Relaxed structures from a DFT study of interstitial H in amorphous In-Si-Zn oxide (In:Si:Zn = 3:1:2)

They can include metastable forms and reference structures, such as a clean host or a free molecule. Learned potentials proposed many of the starting structures, and made any amorphous part.

A periodic cell (HIn30O85Si10Zn20, charge +1), relaxed in r2SCAN:
146
Lattice="12.1842 0 0 0 12.1842 0 0 0 12.1842" pbc="T T T"
O 4.38 10.488 0.022
O 9.277 4.051 0.07
O 9.074 10.379 0.147
Si 9.561 2.441 0.19
In 11.206 10.556 0.16
O 1.359 7.47 0.509
In 7.873 5.683 0.648
Si 2.889 10.923 0.554
O 2.994 0.362 0.708
In 1.879 3.889 0.716
O 9.16 7.648 0.754
O 3.778 2.981 0.93
O 0.155 0.055 1.003
O 5.889 6.573 0.976
In 11.397 7.324 1
Zn 4.816 4.71 1.077
O 0.104 4.903 1.19
O 3.721 8.038 1.242
In 5.956 11.298 1.277
O 3 5.546 1.505
O 6.149 1.568 1.698
O 9.16 1.895 1.667
Si 2.435 7.071 1.667
O 6.186 9.1 1.765
In 8.361 9.306 1.821
O 11.552 9.325 1.802
Si 5.235 7.777 1.855
O 2.419 10.371 2.037
Zn 11.925 1.574 2.31
O 1.572 2.629 2.54
O 8.479 5.221 2.526
In 3.311 1.349 2.569
O 5.912 4.126 2.657
O 7.647 11.271 2.676
Zn 9.16 0.31 2.823
In 0.518 10.819 2.806
Si 5.987 2.537 3.004
Zn 9.118 3.471 2.994
Zn 11.809 4.791 3.042
O 11.092 6.62 2.984
O 4.748 11.683 2.97
O 1.825 7.381 3.142
O 11.022 3.004 3.254
O 11.045 12.016 3.274
O 4.901 7.256 3.385
O 8.783 8.531 3.626
Zn 3.418 10.573 3.763
O 4.703 2.155 3.879
O 7.37 2.415 3.928
O 2.075 0.128 4.029
Zn 2.11 3.838 4.028
In 9.12 6.461 4.062
In 5.645 5.407 4.236
Zn 6.251 11.495 4.204
In 11.986 7.836 4.395
O 3.479 5.088 4.678
O 9.295 0.972 4.81
In 3.185 7.251 4.827
O 0.126 9.949 4.804
O 9.298 4.41 4.878
O 0.496 4.594 4.883
O 7.15 6.693 4.995
Zn 11.544 2.989 5.127
O 3.115 9.411 5.195
Si 7.892 1.597 5.259
In 7.72 8.97 5.304
In 10.796 11.598 5.331
Si 1.75 0.928 5.45
O 5.967 10.037 5.441
O 2.498 2.38 5.473
O 0.12 1.25 5.562
O 10.363 7.286 5.596
O 6.824 0.478 5.671
O 1.296 7.414 5.868
O 9.236 10.301 6.054
O 5.717 4.512 6.184
Si 9.048 4.053 6.397
O 8.127 2.664 6.506
In 3.842 3.705 6.454
Zn 1.008 5.59 6.505
In 1.308 9.466 6.569
O 1.963 12.159 6.745
O 4.428 7.346 6.755
In 4.538 9.459 6.875
O 10.525 3.52 6.961
In 6.545 6.337 7
Zn 9.875 8.119 7.223
O 8.471 5.223 7.317
O 7.71 8.156 7.253
O 10.993 11.905 7.441
Zn 6.424 11.965 7.457
O 2.592 5.02 7.589
Zn 9.082 11.364 7.62
Zn 0.25 1.007 7.759
O 11.819 8.982 7.875
O 5.74 1.523 7.965
O 11.981 5.508 8.049
O 2.767 9.717 8.012
O 3.42 2.455 8.299
Si 11.397 4.021 8.283
O 0.369 2.885 8.429
O 5.751 10.424 8.368
Zn 7.575 2.187 8.484
Zn 2.526 11.513 8.639
O 8.037 0.347 8.691
In 3.599 6.648 8.738
Zn 7.38 9.32 8.703
O 5.823 6.25 8.942
Si 4.546 1.529 9.023
O 9.72 7.305 9.031
In 11.392 10.615 9.178
O 9.166 10.165 9.27
In 2.154 3.755 9.373
In 8.759 5.407 9.42
In 11.825 7.349 9.412
O 0.832 12.107 9.366
O 7.46 3.739 9.474
O 4.003 0.109 9.587
O 10.426 4.083 9.578
O 1.683 7.22 9.672
In 5.671 4.492 10.134
O 3.7 4.972 10.164
O 4.254 8.132 10.206
O 5.035 2.284 10.426
Zn 5.363 10.651 10.411
Zn 6.037 7.525 10.606
O 7.017 9.2 10.605
H 1.325 5.783 10.707
In 8.55 11.733 10.7
O 11.334 9.124 10.768
O 10.755 11.949 10.776
O 1.091 4.836 10.858
O 7.755 6.483 10.893
In 9.129 8.382 10.896
O 1.797 2.388 11.118
In 2.464 8.466 11.139
In 0.334 0.91 11.205
O 8.61 1.648 11.317
O 10.984 6.547 11.265
O 6.548 12.044 11.542
Zn 3.547 1.719 11.636
In 11.265 4.533 11.565
O 1.829 10.383 11.627
In 6.63 2.045 11.91
O 11.172 2.385 12.046
O 6.358 4.134 12.093

A periodic cell (HIn30O85Si10Zn20, charge +1), relaxed in HSE06:
146
Lattice="12.1842 0 0 0 12.1842 0 0 0 12.1842" pbc="T T T"
O 4.391 10.494 0.04
O 9.28 4.049 0.056
O 9.048 10.389 0.143
In 11.162 10.568 0.149
Si 9.56 2.442 0.176
O 1.359 7.461 0.532
In 7.865 5.671 0.646
Si 2.896 10.912 0.565
O 2.993 0.349 0.719
In 1.883 3.869 0.726
O 9.157 7.663 0.738
O 3.772 2.971 0.925
O 0.133 0.04 0.983
O 5.894 6.562 0.992
In 11.389 7.351 1.001
Zn 4.817 4.698 1.083
O 0.119 4.854 1.189
O 3.721 8.019 1.246
In 5.958 11.293 1.283
O 2.996 5.532 1.509
O 6.163 1.584 1.69
O 9.182 1.896 1.654
Si 2.438 7.054 1.68
O 6.182 9.087 1.757
In 8.341 9.298 1.808
O 11.535 9.341 1.776
Si 5.237 7.765 1.861
O 2.405 10.379 2.05
Zn 11.936 1.573 2.332
O 1.585 2.614 2.548
O 8.509 5.225 2.505
In 3.313 1.338 2.568
O 5.909 4.136 2.672
O 7.648 11.263 2.662
Zn 9.155 0.315 2.82
In 0.498 10.799 2.785
Si 5.986 2.545 2.994
Zn 9.123 3.469 2.993
Zn 11.807 4.803 3.037
O 11.098 6.64 2.973
O 4.76 11.673 2.97
O 1.834 7.369 3.15
O 11.024 3.016 3.256
O 11.062 12.018 3.273
O 4.9 7.251 3.388
O 8.732 8.514 3.61
Zn 3.402 10.595 3.777
O 4.701 2.153 3.853
O 7.367 2.43 3.919
Zn 2.119 3.842 4.037
In 9.097 6.466 4.048
O 2.113 0.144 4.061
Zn 6.26 11.488 4.208
In 5.632 5.405 4.252
In 11.982 7.83 4.396
O 3.482 5.11 4.695
O 9.302 1.008 4.786
In 3.188 7.259 4.826
O 0.134 9.934 4.797
O 9.3 4.433 4.885
O 0.502 4.605 4.876
O 7.141 6.671 5.002
Zn 11.544 3.007 5.126
Si 7.896 1.614 5.245
O 3.12 9.399 5.196
In 7.756 9.002 5.315
In 10.807 11.624 5.317
Si 1.765 0.965 5.458
O 0.134 1.27 5.538
O 2.514 2.414 5.479
O 5.988 10.04 5.468
O 10.341 7.306 5.565
O 6.833 0.497 5.659
O 1.289 7.407 5.853
O 9.187 10.421 5.976
O 5.697 4.525 6.198
Si 9.05 4.068 6.399
O 8.132 2.68 6.493
In 3.833 3.734 6.476
Zn 1.006 5.587 6.512
In 1.293 9.422 6.574
O 1.97 0.066 6.785
O 4.423 7.354 6.777
In 4.534 9.456 6.868
O 10.522 3.534 6.968
In 6.543 6.342 7
O 7.746 8.151 7.24
O 8.475 5.229 7.331
Zn 9.862 7.957 7.258
O 11.028 11.888 7.42
Zn 6.418 11.968 7.444
O 2.585 5.028 7.605
Zn 9.113 11.389 7.607
Zn 0.276 1.002 7.763
O 11.831 8.96 7.903
O 5.725 1.515 7.965
O 11.968 5.52 8.05
O 2.76 9.745 7.971
O 3.433 2.48 8.315
Si 11.396 4.033 8.289
O 0.365 2.898 8.429
O 5.748 10.419 8.362
Zn 7.559 2.185 8.455
Zn 2.514 11.52 8.642
O 8.03 0.346 8.68
Zn 7.392 9.339 8.678
In 3.602 6.638 8.752
O 5.83 6.237 8.936
Si 4.543 1.533 9.029
O 9.728 7.268 9.078
O 9.167 10.18 9.247
In 11.382 10.604 9.173
In 2.152 3.751 9.383
In 8.75 5.375 9.439
O 0.813 12.087 9.388
O 7.447 3.729 9.465
In 11.834 7.356 9.454
O 3.994 0.118 9.588
O 10.432 4.095 9.585
O 1.686 7.221 9.696
In 5.672 4.483 10.132
O 3.711 4.958 10.148
O 4.247 8.1 10.216
O 5.039 2.271 10.435
Zn 5.375 10.673 10.413
Zn 6.046 7.517 10.584
O 7.043 9.174 10.581
H 1.328 5.769 10.707
In 8.547 11.739 10.682
O 11.293 9.129 10.772
O 10.737 11.945 10.762
O 1.096 4.827 10.855
O 7.757 6.457 10.9
In 9.112 8.383 10.897
O 1.782 2.376 11.121
In 0.314 0.906 11.203
In 2.483 8.434 11.172
O 8.595 1.646 11.321
O 11.025 6.542 11.296
O 6.554 12.033 11.547
Zn 3.53 1.705 11.634
In 11.275 4.531 11.576
O 1.863 10.347 11.635
In 6.628 2.041 11.908
O 11.16 2.384 12.01
O 6.354 4.125 12.085

A periodic cell (In30O85Si10Zn20), relaxed in r2SCAN:
145
Lattice="12.1842 0 0 0 12.1842 0 0 0 12.1842" pbc="T T T"
O 11.202 2.308 0.004
O 9.313 4.016 0.088
O 4.405 10.47 0.056
Si 9.579 2.407 0.244
O 9.121 10.328 0.177
In 11.256 10.483 0.191
O 1.383 7.488 0.516
In 1.872 3.982 0.61
Si 2.913 10.896 0.594
In 7.893 5.651 0.677
O 3.04 0.335 0.751
O 9.165 7.599 0.809
O 3.748 3.002 0.915
O 5.899 6.56 0.977
O 0.193 12.177 1.035
Zn 4.818 4.694 1.092
In 11.436 7.226 1.05
O 0.076 4.991 1.245
O 3.745 8.043 1.273
In 5.966 11.291 1.316
O 3.013 5.556 1.533
O 6.128 1.556 1.709
O 9.102 1.884 1.707
Si 2.452 7.082 1.679
O 6.21 9.078 1.787
In 8.379 9.279 1.848
Si 5.256 7.76 1.873
O 11.582 9.263 1.855
O 2.437 10.355 2.079
Zn 11.938 1.594 2.254
O 1.55 2.676 2.501
In 3.27 1.387 2.564
O 8.459 5.186 2.563
O 5.896 4.109 2.683
O 7.671 11.249 2.697
In 0.527 10.803 2.837
Zn 9.175 0.292 2.856
Si 5.966 2.517 3.02
Zn 9.108 3.443 3.034
O 4.785 11.656 3.02
Zn 11.814 4.77 3.08
O 11.071 6.598 3.052
O 1.828 7.386 3.149
O 11.015 2.983 3.261
O 11.048 11.999 3.287
O 4.924 7.23 3.4
O 8.791 8.505 3.655
Zn 3.431 10.581 3.801
O 4.671 2.143 3.88
O 7.334 2.394 3.964
Zn 2.108 3.857 4.011
O 2.095 0.144 4.052
In 9.114 6.435 4.089
Zn 6.288 11.444 4.239
In 5.646 5.386 4.271
In 11.969 7.854 4.407
O 3.475 5.09 4.702
O 9.302 1.004 4.822
In 3.19 7.246 4.831
O 0.146 9.944 4.848
O 9.287 4.385 4.909
O 0.49 4.571 4.912
O 7.158 6.663 5.033
Zn 11.538 2.963 5.135
O 3.123 9.389 5.212
Si 7.882 1.579 5.285
In 10.816 11.618 5.35
In 7.789 8.956 5.363
Si 1.757 0.955 5.465
O 2.483 2.417 5.471
O 6.007 9.989 5.475
O 0.119 1.232 5.554
O 10.35 7.289 5.618
O 6.836 0.444 5.707
O 1.289 7.38 5.863
O 9.2 10.398 6.021
O 5.705 4.499 6.219
Si 9.045 4.021 6.428
O 8.111 2.644 6.537
In 3.816 3.718 6.502
Zn 1.006 5.569 6.533
In 1.302 9.383 6.632
O 1.994 0.061 6.79
O 4.446 7.33 6.777
In 4.561 9.441 6.885
O 10.522 3.477 6.973
In 6.556 6.32 7.034
Zn 9.943 7.981 7.311
O 7.773 8.118 7.298
O 8.479 5.191 7.356
Zn 6.438 11.938 7.506
O 11.023 11.87 7.465
O 2.582 5.029 7.632
Zn 9.111 11.35 7.652
Zn 0.286 0.962 7.798
O 11.802 8.908 7.897
O 5.741 1.501 7.982
O 2.803 9.756 7.991
O 11.97 5.453 8.074
Si 11.401 3.957 8.301
O 3.447 2.512 8.359
O 0.382 2.837 8.417
O 5.782 10.381 8.407
Zn 7.574 2.154 8.514
Zn 2.554 11.529 8.646
O 8.05 0.319 8.734
Zn 7.42 9.283 8.743
In 3.619 6.643 8.773
Si 4.553 1.537 9.05
O 5.838 6.234 8.974
O 9.772 7.222 9.093
In 11.414 10.541 9.199
O 9.198 10.132 9.289
O 0.839 12.017 9.386
O 7.46 3.7 9.513
In 2.117 3.794 9.458
In 8.78 5.345 9.466
In 11.901 7.208 9.523
O 1.742 7.424 9.484
O 4.017 0.113 9.604
O 10.422 3.998 9.591
In 5.675 4.473 10.173
O 3.719 4.991 10.221
O 4.297 8.152 10.253
Zn 5.384 10.566 10.45
O 5.075 2.265 10.457
O 7.067 9.155 10.645
Zn 6.058 7.492 10.665
In 8.584 11.684 10.738
O 11.373 9.061 10.8
O 10.786 11.889 10.812
O 1.05 4.75 10.931
O 7.769 6.437 10.921
In 9.181 8.306 10.944
O 1.84 2.254 11.074
In 2.459 8.442 11.124
In 0.361 0.845 11.228
O 8.656 1.609 11.348
O 10.929 6.503 11.314
In 11.309 4.478 11.577
O 6.585 12.007 11.577
Zn 3.571 1.689 11.658
O 1.853 10.363 11.667
In 6.669 2.015 11.926
O 6.385 4.104 12.129

A periodic cell (HIn30O85Si10Zn20, charge -1), relaxed in r2SCAN:
146
Lattice="12.1842 0 0 0 12.1842 0 0 0 12.1842" pbc="T T T"
O 4.388 10.525 0.047
Si 9.606 2.503 0.156
O 9.12 10.354 0.164
In 11.252 10.505 0.168
O 1.407 7.441 0.557
Si 2.896 10.946 0.573
O 2.995 0.384 0.739
In 7.89 5.655 0.68
O 9.156 7.602 0.808
In 1.875 3.982 0.925
O 0.168 0.042 1.015
O 3.769 2.988 1.016
O 5.914 6.569 1.044
Zn 4.826 4.713 1.143
In 11.432 7.226 1.122
O 12.139 5.019 1.32
O 3.755 8.05 1.262
In 5.965 11.34 1.291
O 9.203 1.96 1.645
O 6.167 1.607 1.724
O 3.059 5.581 1.726
Si 2.473 7.107 1.743
O 6.181 9.123 1.76
In 8.345 9.313 1.801
O 11.578 9.291 1.839
Si 5.26 7.789 1.901
O 2.441 10.387 2.059
Zn 11.91 1.569 2.347
O 8.554 5.129 2.505
In 3.326 1.358 2.595
O 1.563 2.643 2.586
O 5.927 4.16 2.709
O 7.683 11.296 2.663
Zn 9.166 0.352 2.811
In 0.524 10.811 2.822
Si 5.987 2.564 3.03
O 4.815 11.686 3.03
Zn 9.156 3.411 3.09
Zn 11.746 4.806 3.172
O 11.06 6.667 3.161
O 1.831 7.478 3.177
O 11.039 12.025 3.257
O 11.047 2.976 3.367
O 4.907 7.285 3.43
O 8.631 8.471 3.58
Zn 3.454 10.586 3.771
O 4.692 2.196 3.896
O 2.098 0.133 4.021
O 7.354 2.443 3.966
In 9.024 6.435 4.018
Zn 2.104 3.822 4.099
Zn 6.374 11.39 4.241
In 5.58 5.402 4.308
In 11.852 7.951 4.541
O 3.45 5.105 4.735
O 9.299 1.069 4.789
O 0.129 10.011 4.847
O 9.292 4.458 4.944
O 0.511 4.589 4.921
In 3.145 7.275 4.85
O 7.133 6.59 5.056
O 3.158 9.427 5.204
Si 7.878 1.614 5.291
Zn 11.548 3.001 5.275
In 10.813 11.698 5.335
Si 1.758 0.899 5.462
O 0.134 1.212 5.532
O 2.505 2.352 5.51
In 7.976 8.921 5.457
O 6.129 9.94 5.47
O 10.059 7.544 5.58
O 6.825 0.48 5.699
O 1.245 7.462 5.872
O 9.121 10.59 5.924
O 5.663 4.48 6.259
O 8.1 2.687 6.54
In 3.773 3.727 6.539
Si 9.105 4.031 6.465
Zn 0.96 5.63 6.53
In 1.374 9.515 6.632
O 1.985 12.091 6.717
O 4.424 7.336 6.76
In 4.642 9.449 6.839
O 10.542 3.447 6.986
In 6.503 6.279 7.061
Zn 9.737 7.116 7.336
O 7.715 8.022 7.347
O 8.524 5.225 7.402
Zn 6.454 11.945 7.514
O 11.011 11.895 7.454
O 2.531 5.092 7.605
O 11.533 5.662 7.639
Zn 9.116 11.36 7.645
Zn 0.18 1.053 7.813
O 5.729 1.485 8.009
O 12.021 8.959 7.973
O 2.919 9.749 7.997
O 0.432 2.916 8.198
O 3.463 2.552 8.366
Si 11.491 4.141 8.396
O 5.838 10.358 8.395
Zn 7.57 2.162 8.498
Zn 2.526 11.519 8.631
O 8.06 0.342 8.726
In 3.574 6.708 8.738
Zn 7.484 9.272 8.743
O 5.73 6.246 8.998
Si 4.53 1.53 9.063
O 9.752 7.116 9.21
In 11.418 10.537 9.175
O 9.198 10.161 9.277
O 0.821 12.069 9.345
In 2.087 3.805 9.444
O 7.306 3.696 9.487
O 10.291 3.865 9.495
In 11.928 7.192 9.455
O 3.974 0.113 9.582
In 8.748 5.198 9.619
O 1.785 7.413 9.582
O 0.307 4.868 9.689
In 5.553 4.475 10.192
O 3.608 5.052 10.219
O 4.343 8.312 10.295
Zn 5.257 10.283 10.391
O 5.009 2.274 10.485
Zn 6.073 7.478 10.639
O 7.097 9.13 10.651
In 8.571 11.715 10.726
O 11.339 9.078 10.794
O 10.777 11.91 10.792
O 7.719 6.417 10.937
O 1.784 2.312 10.973
In 9.212 8.304 10.952
In 0.335 0.877 11.195
In 2.476 8.447 11.201
O 8.661 1.669 11.309
O 11.052 6.545 11.371
In 11.462 4.53 11.515
H 1.546 4.735 11.582
O 6.622 12.067 11.61
Zn 3.485 1.793 11.678
O 1.832 10.382 11.665
In 6.664 2.032 11.911
O 11.229 2.415 12.07
O 6.338 4.121 12.126
O 9.327 4.104 12.132

A periodic cell (HIn30O85Si10Zn20, charge -1), relaxed in HSE06:
146
Lattice="12.1842 0 0 0 12.1842 0 0 0 12.1842" pbc="T T T"
O 4.409 10.531 0.064
Si 9.614 2.503 0.156
O 9.098 10.34 0.156
In 11.212 10.508 0.152
O 1.427 7.435 0.555
Si 2.913 10.936 0.586
In 7.893 5.647 0.678
O 2.999 0.372 0.755
O 9.159 7.598 0.797
O 0.148 0.019 1
O 3.754 2.978 1.015
In 1.876 3.989 0.959
O 5.924 6.555 1.048
Zn 4.836 4.692 1.145
In 11.445 7.228 1.123
O 12.15 5.042 1.325
O 3.771 8.043 1.258
In 5.981 11.33 1.3
O 9.227 1.948 1.64
O 6.179 1.616 1.723
O 3.069 5.577 1.71
Si 2.492 7.103 1.737
O 6.195 9.103 1.749
In 8.342 9.292 1.798
O 11.57 9.29 1.802
Si 5.271 7.775 1.899
O 2.431 10.394 2.071
Zn 11.911 1.565 2.381
O 8.549 5.142 2.504
In 3.325 1.359 2.591
O 1.566 2.644 2.596
O 5.917 4.153 2.728
O 7.692 11.276 2.66
Zn 9.164 0.346 2.812
In 0.504 10.779 2.793
Si 5.986 2.557 3.032
O 4.833 11.666 3.026
Zn 9.148 3.416 3.08
Zn 11.728 4.829 3.174
O 11.047 6.695 3.162
O 1.851 7.471 3.165
O 11.055 12.013 3.258
O 11.038 2.999 3.361
O 4.911 7.278 3.425
O 8.608 8.47 3.586
Zn 3.439 10.612 3.785
O 4.693 2.176 3.883
O 7.355 2.439 3.965
In 9 6.443 4.02
O 2.153 0.154 4.059
Zn 2.1 3.839 4.114
Zn 6.375 11.388 4.248
In 5.571 5.401 4.311
In 11.82 7.951 4.563
O 3.451 5.133 4.74
O 9.301 1.068 4.78
In 3.145 7.284 4.835
O 0.139 9.997 4.837
O 9.294 4.476 4.945
O 0.504 4.608 4.916
O 7.119 6.571 5.058
O 3.163 9.416 5.206
Si 7.887 1.615 5.287
Zn 11.538 3.023 5.273
In 10.837 11.71 5.33
Si 1.765 0.951 5.462
O 0.141 1.238 5.464
O 2.51 2.403 5.513
In 7.996 8.95 5.464
O 6.144 9.946 5.497
O 10.042 7.544 5.583
O 6.842 0.483 5.704
O 1.234 7.456 5.849
O 9.15 10.603 5.923
O 5.644 4.5 6.262
O 8.11 2.696 6.527
Si 9.105 4.045 6.461
Zn 0.951 5.63 6.535
In 3.767 3.759 6.553
In 1.365 9.462 6.636
O 1.953 0.039 6.775
O 4.411 7.343 6.781
In 4.641 9.441 6.836
O 10.539 3.474 6.988
In 6.486 6.291 7.055
Zn 9.71 7.104 7.343
O 7.713 8.022 7.331
O 8.516 5.233 7.397
O 11.045 11.901 7.435
Zn 6.44 11.949 7.532
O 2.524 5.101 7.612
Zn 9.149 11.407 7.639
O 11.541 5.671 7.669
Zn 0.247 1.035 7.817
O 5.717 1.487 8.008
O 12.022 8.954 7.983
O 2.907 9.787 7.952
O 0.423 2.921 8.193
O 3.49 2.596 8.371
Si 11.49 4.145 8.41
O 5.826 10.345 8.395
Zn 7.553 2.174 8.475
Zn 2.516 11.53 8.642
O 8.052 0.352 8.719
Zn 7.496 9.287 8.724
In 3.567 6.685 8.75
O 5.72 6.226 8.992
Si 4.527 1.547 9.065
O 9.748 7.116 9.225
In 11.405 10.534 9.17
O 9.192 10.189 9.26
In 2.078 3.791 9.447
O 0.798 12.027 9.376
O 7.295 3.709 9.467
O 10.285 3.882 9.5
In 11.923 7.191 9.462
O 3.953 0.144 9.574
In 8.739 5.195 9.606
O 1.782 7.42 9.577
O 0.308 4.85 9.706
In 5.545 4.453 10.188
O 3.605 5.035 10.213
O 4.335 8.29 10.303
Zn 5.265 10.206 10.404
O 5.019 2.267 10.492
Zn 6.081 7.446 10.62
O 7.108 9.091 10.627
In 8.571 11.729 10.719
O 11.309 9.089 10.784
O 10.754 11.913 10.791
O 1.788 2.252 10.908
O 7.728 6.389 10.941
In 9.206 8.297 10.957
In 0.318 0.867 11.198
In 2.474 8.432 11.2
O 8.655 1.686 11.314
O 11.087 6.551 11.378
In 11.463 4.535 11.529
H 1.516 4.624 11.583
O 6.654 12.07 11.639
Zn 3.467 1.781 11.674
O 1.873 10.357 11.671
In 6.667 2.025 11.918
O 11.232 2.42 12.052
O 6.338 4.109 12.115
O 9.345 4.104 12.156

A periodic cell (In30O85Si10Zn20), relaxed in r2SCAN:
145
Lattice="12.1842 0 0 0 12.1842 0 0 0 12.1842" pbc="T T T"
O 9.309 4.058 0.098
O 4.386 10.494 0.063
Si 9.543 2.443 0.213
In 11.167 10.587 0.236
O 9.056 10.487 0.262
O 1.366 7.406 0.481
Si 2.886 10.905 0.576
O 2.958 0.346 0.718
In 7.911 5.668 0.654
In 1.963 3.75 0.828
O 9.139 7.673 0.762
O 3.854 2.88 0.904
O 5.905 6.631 0.859
O 0.172 0.065 1.017
In 11.394 7.399 0.964
Zn 4.834 4.678 1.068
O 0.227 4.802 1.064
O 3.712 8.01 1.205
In 5.973 11.336 1.291
O 3.043 5.499 1.498
Si 2.449 7.018 1.637
O 6.185 1.58 1.747
O 9.148 1.903 1.694
O 6.161 9.121 1.749
Si 5.238 7.783 1.808
In 8.322 9.316 1.829
O 11.599 9.329 1.877
O 2.439 10.366 2.072
Zn 11.904 1.56 2.344
In 3.37 1.295 2.591
O 1.623 2.563 2.593
O 8.449 5.204 2.554
O 5.899 4.147 2.663
O 7.63 11.274 2.724
Zn 9.138 0.308 2.835
Zn 11.858 4.785 2.944
O 11.118 6.594 2.915
In 0.554 10.858 2.851
Si 5.995 2.562 3.036
Zn 9.137 3.463 3.043
O 4.772 11.692 3.004
O 1.842 7.341 3.106
O 11.056 3.035 3.242
O 4.928 7.232 3.327
O 11.034 12.015 3.256
O 8.755 8.507 3.609
Zn 3.444 10.578 3.792
O 4.706 2.183 3.903
O 7.362 2.478 3.979
Zn 2.135 3.829 4.044
O 2.119 0.122 4.082
In 9.13 6.449 4.058
Zn 6.298 11.487 4.25
In 5.685 5.427 4.253
In 11.999 7.884 4.293
O 3.506 5.113 4.661
O 9.306 1.045 4.784
O 0.522 4.629 4.8
In 3.195 7.255 4.807
O 0.148 9.972 4.828
O 9.353 4.416 4.913
O 7.174 6.7 5.026
Zn 11.528 3.069 5.178
O 3.14 9.387 5.187
Si 7.902 1.631 5.29
In 10.812 11.672 5.334
In 7.833 8.974 5.367
Si 1.737 0.98 5.465
O 0.104 1.267 5.468
O 2.494 2.428 5.487
O 10.359 7.391 5.511
O 6.045 10.039 5.503
O 6.841 0.505 5.704
O 1.282 7.428 5.796
O 9.165 10.492 5.971
O 5.72 4.544 6.203
Si 9.142 4.042 6.45
Zn 0.958 5.61 6.448
O 8.154 2.681 6.542
In 3.821 3.794 6.459
In 1.261 9.395 6.625
O 1.936 0.11 6.812
O 4.454 7.366 6.758
In 4.556 9.476 6.859
O 10.589 3.49 6.998
In 6.571 6.335 7.038
O 8.501 5.237 7.314
Zn 10.013 7.801 7.296
O 7.794 8.117 7.298
O 11.06 11.835 7.458
Zn 6.469 11.906 7.494
O 2.561 5.123 7.566
O 11.704 5.615 7.736
Zn 9.146 11.339 7.661
Zn 0.217 1.02 7.793
O 11.819 8.892 7.946
O 5.723 1.422 8.008
O 2.787 9.807 7.957
O 3.532 2.661 8.315
O 0.439 2.871 8.296
Si 11.521 4.11 8.426
O 5.75 10.373 8.429
Zn 7.569 2.16 8.494
Zn 2.504 11.568 8.631
O 8.067 0.328 8.71
In 3.602 6.71 8.727
Zn 7.419 9.288 8.732
Si 4.532 1.6 9.039
O 5.758 6.262 8.981
O 9.792 7.194 9.102
In 11.412 10.52 9.249
O 9.178 10.136 9.316
O 7.33 3.741 9.416
In 2.132 3.843 9.379
In 8.733 5.309 9.425
O 0.805 12.084 9.425
O 10.288 3.945 9.513
In 11.94 7.045 9.467
O 1.768 7.464 9.491
O 3.791 0.318 9.683
O 0.376 4.816 9.859
In 5.575 4.492 10.16
O 3.597 5.078 10.272
O 4.334 8.279 10.282
O 5.04 2.34 10.444
Zn 5.297 10.197 10.466
O 7.068 9.106 10.647
In 8.533 11.734 10.734
Zn 6.058 7.427 10.751
O 10.738 11.925 10.795
O 7.789 6.425 10.894
In 9.192 8.302 10.881
O 11.313 9.085 10.913
In 2.453 8.446 11.15
In 0.308 0.922 11.21
O 1.742 2.523 11.161
O 8.588 1.676 11.33
O 10.959 6.499 11.343
In 11.304 4.462 11.496
Zn 3.484 1.621 11.551
O 6.556 12.064 11.587
O 1.831 10.351 11.662
In 6.598 2.038 11.931
O 11.149 2.348 12.068
O 6.365 4.144 12.097
